formula; case; theory; remark; initial-state In 1s binding energy relative to the average for indium in the defect-free film [eV]; initial-state In 1s core-level binding energy shift relative to the same atom in the defect-free structure [eV]
amorphous In-Ga oxide (In:Ga = 3:1); "In atom (with a share of the trapped electrons; neighbours O at 2.09, 2.15, 2.16 and 2.27 Å; nearest metal In at 2.87 Å; 1.8 Å from the defect) at an O vacancy (charge 0; the missing O was bonded to 3 In and 1 Ga; nearest metals In at 1.8 Å, In at 2.0 Å, Ga at 2.1 Å, In at 2.7 Å and Ga at 3.7 Å)"; r2SCAN; "not checked against measurements; a learned potential made the glass; it may ionize in a larger cell; with the core hole its sign may differ"; 0.20; 0.23
a-InGaZnO4 obtained at a quenching rate of 3 K ps⁻¹; "In atom (bonded to 6 O; 3.75 Å from the defect) at an O vacancy with one H 2.2 Å away (charge -1; as H on metal; the missing O was bonded to 2 Ga and 1 Zn; the metals nearest to the vacant site are Ga at 1.6 Å, Ga at 1.6 Å, Zn at 2.1 Å, Ga at 3.2 Å and Zn at 3.4 Å)"; r2SCAN; "not checked against measurements; a learned potential made the glass; metals trap two of the electrons, and in HSE06 such forms are almost never as stable as charge +1; without the cell's charged background, about 0.2 eV higher per unit of positive charge; with the core hole its sign may differ"; -0.29; -0.04
amorphous oxide of In and Zn in the atomic ratio 5:1; "In atom (bonded to 5 O; 3.97 Å from the defect) at an O vacancy holding two H (charge 0; as two H on metals; the missing O was bonded to 3 In; nearest metals In at 1.8 Å, In at 2.3 Å, In at 2.4 Å, In at 3.1 Å and In at 3.3 Å)"; r2SCAN; "not checked against measurements; a learned potential made the glass; with the core hole its sign may differ"; 0.15; -0.12
amorphous oxide with a metal composition of In:Ga:Zn = 2:1:3; "In atom (bonded to 6 O; 3.98 Å from the defect) at an O vacancy holding one H (charge -1; as H on metal; the missing O was bonded to 2 In and 1 Ga; nearest metals In at 1.9 Å, Ga at 1.9 Å, In at 2.4 Å, Zn at 2.6 Å and Zn at 3.3 Å)"; r2SCAN; "not checked against measurements; a learned potential made the glass; it may ionize in a larger cell; metals trap two of the electrons, and in HSE06 such forms are almost never as stable as charge +1; without the cell's charged background, about 0.2 eV higher per unit of positive charge; with the core hole its sign may differ"; 0.14; 0.01
amorphous oxide with a metal composition of In:Ga:Zn = 1:2:1; "In atom (bonded to 6 O; 2.78 Å from the defect) at interstitial H (charge -1; as H on metal; nearest metals Ga at 1.6 Å, Zn at 2.1 Å, In at 2.8 Å, Zn at 3.0 Å and Zn at 3.2 Å)"; r2SCAN; "not checked against measurements; a learned potential made the glass; usually not the lowest form at this charge; without the cell's charged background, about 0.2 eV higher per unit of positive charge; with the core hole its sign may differ"; 0.64; -0.05
amorphous oxide of In and Zn in the atomic ratio 2:1; "In atom (neighbours O at 2.07, 2.07, 2.08, 2.09 and 2.18 Å; nearest metal Zn at 3.22 Å; 2.63 Å from the defect) at interstitial H (charge +1; as a hydroxyl; nearest metals Zn at 2.4 Å, In at 2.6 Å, In at 2.7 Å, In at 2.7 Å and Zn at 3.0 Å)"; r2SCAN; "not checked against measurements; a learned potential made the glass; includes a lasting rearrangement of the glass; without the cell's charged background, about 0.2 eV higher per unit of positive charge; with the core hole its sign may differ"; -0.23; 0.27
amorphous oxide with a metal composition of In:Ga:Zn = 5:1:3; "In atom (bonded to 5 O; 2.57 Å from the defect) at interstitial H (charge -1; as a hydroxyl; nearest metals Zn at 2.6 Å, Zn at 2.6 Å, In at 2.6 Å, In at 2.6 Å and Ga at 2.7 Å)"; r2SCAN; "not checked against measurements; a learned potential made the glass; metals trap two of the electrons, and in HSE06 such forms are almost never as stable as charge +1; includes a lasting rearrangement of the glass; without the cell's charged background, about 0.2 eV higher per unit of positive charge; with the core hole its sign may differ"; 0.06; 0.20